Formula  Symmetry  Functional  Remark  mh* (harmonic average over directions) [m₀]
KIn3As2Te2  P-4m2  r²SCAN  doubtful  1.067
Y2SnTe4  C2/m  r²SCAN  -  0.619